Ba2 Br1 Ga1 O3 (space group P4/nmm) by TM => computed smallest direct gap 2.210 eV
Fe1 Ir3 Nb2 (space group Cmmm) by DFT-r2SCAN => magnetic moment 0.2 μB/atom